1. hexagonal TiOs2 (space group P6_3/mmc): PBEsol V/N 15 Å³ per atom
2. Ta7Fe6 (space group R-3m), +0.8% biaxial strain in the (0001) plane: PBEsol a 4.930 Å, c lattice constant 26.37 Å, theoretical density 14.38 g/cm3, mean nearest-neighbour distance 2.541 Å, min. Ta–1NN distance 2.520 Å, distance from Ta to its farthest first-shell neighbor 3.136 Å